Computed values

BaSn2Te3 (space group P-3m1); r2SCAN+rVV10; theoretical E_g^dir: 0.91 eV; theoretical E_g (with SOC): 0.73 eV
SnCl2F2 (space group P-1); HSE06 hybrid DFT; theoretical E_g^dir: 4.03 eV; theoretical E_g (with SOC): 4.01 eV; theoretical direct gap E_g,dir with spin-orbit coupling included: 4.03 eV
K₂AsS₃ (space group C2/m); HSE06 hybrid DFT; theoretical E_g^dir: 3.10 eV; theoretical E_g (with SOC): 3.03 eV
C₅H₁₂ClGaO (space group P2₁/c); HSE06 hybrid DFT; theoretical E_g^dir: 6.32 eV; theoretical E_g (with SOC): 6.32 eV
Cs₃Ac₃PuO₈ (space group R3̄m); r2SCAN+U; theoretical E_g^dir: 1.94 eV; theoretical E_g (with SOC): 1.76 eV
RbCdMoF₆ (space group Imma); HSE06 hybrid DFT; theoretical E_g^dir: 3.19 eV
NaAuSiH₆ (space group P1); HSE06 hybrid DFT; theoretical E_g^dir: 4.18 eV; theoretical E_g (with SOC): 3.92 eV; theoretical direct gap E_g,dir with spin-orbit coupling included: 4.01 eV
Tl4TeCl2 (space group I-42d); HSE06 hybrid DFT; theoretical E_g^dir: 1.72 eV; theoretical E_g (with SOC): 1.17 eV; theoretical direct gap E_g,dir with spin-orbit coupling included: 1.43 eV
InTiPSe₅ (space group C2/m); HSE06 hybrid DFT; theoretical E_g^dir: 0.90 eV; theoretical E_g (with SOC): 0.73 eV
C₁₄H₁₁CrNO₂ (space group P1̄); HSE06 hybrid DFT; theoretical E_g^dir: 2.80 eV; theoretical E_g (with SOC): 2.77 eV
Sr₃LuRhO₆ (space group R3̄c); HSE06 hybrid DFT; theoretical E_g^dir: 4.14 eV; theoretical E_g (with SOC): 4.08 eV
C6H22N4OS3Sn (space group P-1); r2SCAN+rVV10; theoretical E_g^dir: 3.38 eV; theoretical E_g (with SOC): 3.36 eV
Al₂PuCmO₆ (space group Cm); r2SCAN meta-GGA; theoretical E_g^dir: 0.73 eV
PbSbS2Cl (space group P21/m); HSE06 hybrid DFT; theoretical E_g^dir: 2.17 eV; theoretical E_g (with SOC): 1.92 eV; theoretical direct gap E_g,dir with spin-orbit coupling included: 2.07 eV
RbCoAsCl₆ (space group C2); HSE06 hybrid DFT; theoretical E_g^dir: 3.73 eV
CsNaCeCl₆ (space group P3̄1c); HSE06 hybrid DFT; theoretical E_g^dir: 3.34 eV; theoretical E_g (with SOC): 3.25 eV